First-principles data

When Zn3Ga2Te6 in C2 is calculated with r2SCAN+rVV10, the bulk modulus is 41 GPa.